DFT results

crystal, symmetry, case, method, chemical isomer shift of antimony with respect to InSb [mm/s], eQV_zz(Sb) [mm/s], principal component of the electric field gradient at the antimony site [×10²¹ V/m²], quadrupole asymmetry parameter for antimony
magnesium palladium antimonide Mg2Pd8Sb, #12, Mössbauer hyperfine parameters of 121Sb, r²SCAN, 1.43, 3.90, -8.90, 0.30